Simulation summary

Compound & Symmetry & Method & Phonon energy under which nine tenths of the ions' screening lies [meV] \\
\hline
BaMgAs$_2$O$_7$ & P2$_1$/c, #14 & r2SCAN+rVV10 & 116 \\